Simulation summary

crystal & space group & system & theory & remark & ⁷⁵As principal hyperfine coupling constant of smallest magnitude [MHz] & ⁷⁵As principal hyperfine coupling constant of intermediate magnitude [MHz] & largest-magnitude principal value of the ⁷⁵As hyperfine tensor [MHz] \\
\hline
zinc-blende GaAs & F-43m, No. 216 & Ga-on-As antisite defect neighboring an As-site vacancy, charge +2, spin 1/2, about Cs symmetry, nucleus: As with 4 Ga at 2.44 to 2.47 Å, 3.99 Å from the atom with the most spin, mean of 2 alike & HSE06 & probably depends on the cell's size; the isotropic part lacks core polarization; in a test radical the isotropic part was over 25% off the all-electron value & 17.7 & 20.1 & 99.0 \\
hexagonal GaN & - & substitutional As on the N site neighboring substitutional Mn on the Ga site, charge +2, spin 1, about C3v symmetry, nucleus: As with 1 Mn at 2.23 Å and 3 Ga at 2.32 Å, part of the defect, 2.23 Å from the atom with the most spin & HSE06 & the isotropic part lacks core polarization; in a test radical the isotropic part was over 25% off the all-electron value & 9.91 & 9.91 & -75.0 \\